Calculated properties

According to HSE06+D3, rhombohedral KCu4AsTe (space group R3m) has a theoretical E_gap of 0.00 eV.

At the DFT-HSE06 level, rhombohedral TlOsO3 (space group R-3) shows a theoretical E_gap of 1.97 eV.

According to DFT-HSE06, tetragonal CsGe (space group I41/acd) has a theoretical E_gap of 1.50 eV.

According to DFT-HSE06, cubic ordered Rb0.5K1.5NaAlH6 (space group Pn-3m) has a theoretical E_gap of 3.44 eV.